Simulation summary

formula  symmetry  system  theory  remark  result
β-Si3N4(0001) covered with NH2 (6.0 nm⁻²) and NH (6.0 nm⁻²)  -  band of the Si-N stretch of NH2 bonded to Si (mixed with the motion of the slab's own bonds; 5 modes per cell) at the reacting site before the step N-H* + Hf(NEtMe)4 → N-Hf(NEtMe)3* + HNEtMe, lateral cell size 1.5 nm²  r2SCAN+rVV10  such values missed their lab check in r2SCAN+rVV10  min. harmonic freq. in the band 824 cm⁻¹; max. harmonic freq. in the band 848 cm⁻¹; ν̃_harm (E ⊥ surface) 848 cm⁻¹; harmonic IR band position for light polarized parallel to the surface 831 cm⁻¹
alpha-Fe  -  substitutional Ni impurity  RPBE  this method missed its lab check  isotropic elastic dipole (positive for lattice expansion) 3.9 eV
SrTiO3 (perovskite, 8 f.u. cell, 6 Pb in place of Sr)  -  single quasi-random supercell, zero stress  HSE06 on r2SCAN+rVV10 geometries  not checked against measurements  ΔE vs. 0.25 SrTiO3 (perovskite) + 0.75 PbTiO3 (perovskite) 31.7 meV per formula unit
rhombohedral YOF  -  Co substituting for Y  r2SCAN with HSE06 band edges  less sure for a partly filled d or f shell; the host's gap may be too narrow; this method missed its lab check  trap level Et − Ev (+/0) 1.60 eV; donor ionization energy (+/0) 5.04 eV; acceptor ionization energy (0/-) 2.81 eV; trap depth Ec − Et (0/-) 3.83 eV; trap level Et − Ev (-/2-) 5.13 eV; trap depth Ec − Et (-/2-) 1.50 eV
a-In-Ga-O (cation ratio In:Ga = 2:1)  -  O atom (bonded to 2 In and 1 Ga at 1.88 to 2.24 Å), quenched, defect-free, sample ID 6  LAK on r2SCAN geometries  such values missed their lab check; a learned potential made the glass  ¹⁷O quadrupole coupling C_Q (eQV_zz/h) 4.14 MHz
gaseous AlCl2(Me-amd)  -  name: dichloro(N,N'-dimethylacetamidinato)aluminium  binary-encounter-Bethe (BEB) theory on Hartree-Fock orbitals with an ωB97M-V threshold  this method missed its lab check  peak total electron-impact ionisation cross-section 21.8 Å²
monoclinic ZrO2  P21/c, monoclinic  Ca–Ta defect pair (Ca_Zr–Ta_Zr), most favourable atomic arrangement for each defect charge  HSE06 hybrid DFT  the supercell may bias an open shell's anisotropy; not checked against measurements  ΔE^f (q = -2, EF = Ev, hydrostatic, ΔV/V0 = -1.5%) 108 meV; ΔE^f (q = -2, EF = Ev, hydrostatic, ΔV/V0 = +1.5%) -83 meV; formation energy at -2% (001) biaxial strain relative to the unstrained crystal, charge state -2, Fermi level at the valence band maximum 398 meV; formation energy at +2% (001) biaxial strain relative to the unstrained crystal, charge state -2, Fermi level at the valence band maximum -316 meV; formation energy change ΔE_form at the VBM for defect charge -2 (uniaxial stress ∥ [100], -1% strain) 105 meV; formation energy change ΔE_form at the VBM for defect charge -2 (uniaxial stress ∥ [100], +1% strain) -106 meV
c-BN  -  Cr substituting for B, total magnetic moment 4 μB for q = -1 and 5 μB for q = -2  HSE06 hybrid DFT  the carrier changes its orbital on the way; such barriers missed their lab check, and real ones can be far lower  classical electron trapping barrier from configuration-coordinate potential energy curves, defect charge -1 before capture 0.06 eV; Marcus barrier for conduction-band electron capture by the -1 charge state 0.06 eV
clean m-HfO2(001)  -  surface O atom (bonded to 2 Hf, and to Ti of the adsorbate; 0.3 Å below the adsorbate-free surface's top heavy atom) beside intact adsorbed TiCl4, surface concentration Γ = 0.95 nm⁻²  r2SCAN on r2SCAN+rVV10 geometries  the surface is metastable, as it has a lower form; at best metastable, as a reacted form is lower  atoms-in-molecules (AIM) charge on O in the ground state -1.15 e; O Bader charge (core-hole state, incl. hole charge) -0.74 e
amorphous HfO2 sandwiched between two Pt(111) electrodes  -  Pt atom (bonded to 1 O at 2.02 Å and 9 Pt at 2.62 to 3.04 Å; bonded to the added O; 2.3 Å into the electrode from the electrode's outer plane) at interstitial O (2.9 Å into the electrode from the electrode's outer plane) in a stack  r2SCAN ΔSCF  atoms' shifts narrowly missed their lab check; one small model of the interface; the stack has a lower, rebuilt form; includes a wider rearrangement of the stack  defect-induced shift in the Pt 4f binding energy of the same atom 0.51 eV
interstitial hydrogen in amorphous indium hafnium zinc oxide (In:Hf:Zn = 3:1:2)  -  -  DD-PBE0  a learned potential made the glass; not checked against measurements; leaves out levels buried in the valence band; some of its traps are shallow in r2SCAN, and may ionise in a larger cell  spread (standard deviation) across sites of the occupied Kohn–Sham defect state for a hydroxyl next to two trapped electrons, charge state -1 0.39 eV
thermal ALD of RuAl on Al-terminated RuAl(100) from Ru(C6H6)(chd), then Al(CH3CH(CH2)CH3)3  -  doses: 10 Pa for 2 s then 100 Pa for 10 s, with 5 s purges, chd: 1,3-cyclohexadiene  a mean-field microkinetic model on rev-vdW-DF2 (worse than guessing on published processes)  this model missed its lab check; growth from the precursor alone may be false; the model has no sink for the precursor's carbon, so any that stays limits growth; the cycles deposit an excess of the co-reactant's metal; the co-reactant alone keeps depositing its own metal  net growth per cycle of aluminum at a deposition temperature of 100 °C 2.8 atoms/nm²
a-In-Zn-O (cation ratio In:Zn = 1:2)  -  O atom (bonded to 2 In and 2 Zn at 1.98 to 2.35 Å), quenched, defect-free, sample ID 3  LAK on r2SCAN geometries  such values missed their lab check; a learned potential made the glass  ¹⁷O quadrupole coupling C_Q (eQV_zz/h) 2.39 MHz
a-Ga-Zn-O (cation ratio Ga:Zn = 5:1)  -  O atom (bonded to 3 Ga; 3.01 Å from the defect) at interstitial H (charge +1; as a hydroxyl; nearest metals Ga at 2.4 Å, Ga at 2.4 Å, Ga at 2.4 Å, Ga at 2.5 Å and Ga at 2.9 Å)  r2SCAN meta-GGA  such values missed their lab check; a learned potential made the glass  ¹⁷O quadrupole coupling C_Q (eQV_zz/h) 5.58 MHz; electric field gradient asymmetry parameter 0.57
near-interface O vacancy complexed with 2 H atoms at a-HfO2/monolayer WS2  -  at a depth of 1.1 Å in amorphous HfO2 from interface 1  r2SCAN+rVV10  one site in one model; the passivant doesn't stay bonded at the defect; the defect moves or rebonds away from this site; this method missed its lab check  oxygen-hydrogen bond length, charge state +4 0.974 Å; harmonic O–H stretching wavenumber in charge state +4 3621 cm⁻¹; anharmonically corrected O-H stretching frequency, q = +4 3435 cm⁻¹; harmonic vibrational frequency of the O-D stretch, charge +4 2636 cm⁻¹; anharmonically corrected O-D stretch wavenumber for charge state +4 2537 cm⁻¹
Σ3 (112)[1-10] symmetric tilt grain boundary in bcc W  -  normal tension at 0 K, lateral dimensions held fixed, 20-site periodic bicrystal, 2.7 Å narrowest, boundaries 13 Å apart, 450 eV basis cutoff, strain taken against the clean bicrystal's length  r2SCAN meta-GGA  -  d_W–W, most-stretched bond, at 0% strain 2.74 Å; distance from the center of the largest void to the nearest nucleus at 0% strain 1.9 Å